DFT results

r²SCAN gives LiK<sub>7</sub>Si<sub>8</sub> in Pa-3 a calculated VBM–CBM gap of 2.07 eV.

r²SCAN gives Sn<sub>5</sub>In<sub>2</sub>V<sub>3</sub> in C2/m a mean atomic volume of 22.2 Å^3/atom.